Computed values

Compound; Symmetry; System; Theory; Remark; Result; lab value
PbZn16Mg7As16; C2/m, no. 12; -; B3LYP; -; "density ρ 5.29 g/cc; energy relative to competing phases 53 meV/atom"; -
(1 0 1) MgLiBN2 surface; I-4m2, no. 119; -; r²SCAN; may be polar; surface energy per unit area 0.97 J/m2; -
(1 1 0) La2Sr2O5 surface; Cmcm, no. 63; -; the study of adsorption in HSE06+D4 (starting from r2SCAN's structures); -; F adsorption energy (HSE06+D4) 0.255 eV; -
Fe5Ga; Cmmm; interstitial Ga; r²SCAN; with the framework broken; binding energy Eb of one inserted Ga atom -3.57 eV; -
Pt4Rh5; I4/mmm, no. 139; -; r²SCAN; -; volume 14.4 Å^3/atom; -
(1 1 0) trirutile VTa2O6 surface; -; -; r²SCAN; -; E_vac − EF 4.25 eV; -
Pr2CaTe4; I-42d, no. 122; -; r2SCAN+rVV10; with spin-orbit coupling; energy relative to competing phases 31 meV/atom; -
orthorhombic perovskite RhSmO3; -; -; r²SCAN; -; "density ρ 8.44 g/cc; energy relative to competing phases -64 meV/atom"; -
CuSbF6; Fm-3m, no. 225; -; r2SCAN, from the elastic constants; -; "polycrystalline longitudinal sound velocity 4.69 km/s; polycrystalline transverse sound velocity 2.08 km/s; elastic Debye temperature 268 K"; -
Mg3BN3; P4/mmm, no. 123; -; G0W0 from r2SCAN; -; "calculated spin-orbit-corrected G0W0 minimum direct gap 2.14 eV; calculated G₀W₀+SOC gap difference Eg(direct) − Eg(fundamental) 0.23 eV"; -
Ce3Th4O14; C2/m; -; HSE06; -; calculated energy gap 3.43 eV; -
(1 0 0) HgTeSe2 surface; C2/m, no. 12; -; r2SCAN+rVV10; -; ionisation energy 5.28 eV; -
IrMn3Hf2; R-3m, no. 166; -; r²SCAN; -; volume 15.9 Å^3/atom; -
(1 0 2) GaAuZn2O4 surface; I-42m, no. 121; -; r²SCAN; perhaps lowered by a distortion; surface energy per unit area 0.71 J/m2; -
(0001) Ti3C2Bi surface; P6_3/mmc, no. 194; -; r²SCAN; -; surface energy per unit area 0.49 J/m2; -
NbInS2; P-6m2, no. 187; -; r2SCAN+rVV10; -; volume 20.4 Å^3/atom; -
Ba3RhC3N3; P6_3/m, no. 176; -; r²SCAN; -; "density ρ 4.55 g/cc; energy relative to competing phases -94 meV/atom; crystal binding energy relative to isolated atoms 5.62 eV per atom"; -
Ca3AsP2; P-62m, no. 189; -; r²SCAN; -; magnetic moment 0.00 μB/atom; -
(1 0 0) Cr5Si3 surface; I4/mcm, no. 140; -; r²SCAN; -; E_vac − EF 3.82 eV; -
NaCN2H; Pbcm, no. 57; -; r²SCAN; -; magnetic moment 0.00 μB/atom; -
(2 1 1) Ni2YSi surface; Pnma, no. 62; spin polarization neglected; r²SCAN; -; surface energy per unit area 1.62 J/m2; -
Hg2CdTe2S; Cmc21; interstitial I; r2SCAN+rVV10; -; "volume change on inserting one I atom 40.4 Å³; ΔM_tot of the cell on adding one I atom 0.00 Bohr magnetons"; -
zinc-blende AlP; F-43m, no. 216; carriers: holes; HSE06; -; "smallest eigenvalue of the HSE06 hole effective mass tensor 0.69 m₀; HSE06 hole effective mass along the heaviest direction 0.69 m₀; assured HSE06 hole DOS effective mass 1.58 m₀; valence-band Nv*K* at the HSE06 level 3.5; assured Nv*K* for holes (HSE06) 3.5; smallest HSE06-calculated vertical energy distance from the hole band to the next band near the VB edge 0.00 eV"; -
LiWMoO11P2; Cm, no. 8; -; r2SCAN+U; -; "density ρ 4.41 g/cc; energy relative to competing phases -5 meV/atom"; -
SnGa4Sb2Te; I-42m, no. 121; -; HSE06; -; "calculated Eg^dir 0.77 eV; calculated energy gap including spin-orbit interaction 0.55 eV"; -
BaSrV4N8; P-31m; -; r²SCAN; -; enthalpy of formation -1.19 eV per atom; -
CuNa3O2; Ibam, no. 72; -; r²SCAN; -; "density ρ 3.39 g/cc; energy relative to competing phases 7 meV/atom; crystal binding energy relative to isolated atoms 3.37 eV per atom"; -
orthorhombic perovskite AlScO3; -; -; PBE0; -; "calculated Eg^dir 7.54 eV; density ρ 4.31 g/cc; energy relative to competing phases 25 meV/atom"; density 4.28 g/cm³ (perovskite)
ordered Ga0.5Al0.5Te; P-6m2, no. 187; -; HSE06; -; "calculated Eg^dir 2.11 eV; calculated energy gap including spin-orbit interaction 1.60 eV; density ρ 4.34 g/cc; energy relative to competing phases 15 meV/atom"; -
Ti3Zn2N; P4132; -; r2SCAN+rVV10; -; enthalpy of formation -0.87 eV per atom; -
(0001) GaRh4Sc3 surface; R-3m, no. 166; -; r²SCAN; -; surface energy per unit area 2.03 J/m2; -
(10-17) Sn2Hf5 surface; R-3m, no. 166; -; r²SCAN; -; E_vac − EF 4.10 eV; -